Calculated properties

Crystal & Symmetry & Method & Result \\
\hline
Sb$_3$O$_2$ClF$_4$ & No. 2 & r2SCAN+rVV10 & crystal lattice energy 314.7 kJ mol⁻¹ \\
HgIBr & Cmc21 & r2SCAN+D4 & crystal lattice energy 78.0 kJ mol⁻¹; lattice energy E$_{latt}$ excluding the dispersion term 50.7 kJ mol⁻¹ \\
NO2Br & Pnma & r2SCAN+rVV10 & crystal lattice energy 39.8 kJ mol⁻¹; lattice energy E$_{latt}$ excluding the dispersion term 15.7 kJ mol⁻¹ \\
BHF2 & P41212 & r2SCAN+D4 & crystal lattice energy 27.2 kJ mol⁻¹ \\
BI3 & P63/m & r2SCAN+D4 & crystal lattice energy 56.0 kJ mol⁻¹ \\
AlSb$_2$Se$_2$Br$_5$ & No. 2 & r2SCAN+D4 & crystal lattice energy 203.6 kJ mol⁻¹ \\
SiF$_4$ & No. 217 & r2SCAN+D4 & crystal lattice energy 40.1 kJ mol⁻¹; lattice energy E$_{latt}$ excluding the dispersion term 22.7 kJ mol⁻¹ \\
C$_3$H$_4$O$_2$Se & No. 2 & r2SCAN+rVV10 & crystal lattice energy 72.5 kJ mol⁻¹ \\
HgCl & I4/mmm & r2SCAN+D4 & crystal lattice energy 148.3 kJ mol⁻¹ \\
PBrF$_2$ & No. 62 & r2SCAN+D4 & crystal lattice energy 32.0 kJ mol⁻¹ \\
H$_2$S$_2$ & No. 4 & r2SCAN+D4 & crystal lattice energy 47.6 kJ mol⁻¹ \\
α-NO$_2$ & - & r2SCAN+rVV10 & crystal lattice energy 54.6 kJ mol⁻¹ \\
H6Si2O & P21 & r2SCAN+D4 & crystal lattice energy 39.3 kJ mol⁻¹; lattice energy E$_{latt}$ excluding the dispersion term 16.2 kJ mol⁻¹ \\
ClO2F & Cm & r2SCAN+rVV10 & crystal lattice energy 39.0 kJ mol⁻¹ \\